1. shorted metal-ferroelectric-metal structure of Pca2_1 Hf$_{0.5}$Zr$_{0.5}$O$_{2}$(001) with Zr(0001) as top and bottom electrodes, 8 cation planes thick, ordered alloy, hcp Zr strained to fit the film, abrupt single-domain model, polarization counted from cubic fluorite, polarized from bottom to top, with one O moved from the film's outermost layer into the electrode at the top interface, one per 79 Å², neutral cell: PBEsol with a finer k-mesh on r²SCAN+rVV10 geometries (remark: the same calculation in r2SCAN+rVV10 missed its lab check; the electrode is strained by up to 6.6%; an electrode reconstructed) energy cost of moving the O atom from the film into the electrode -0.45 eV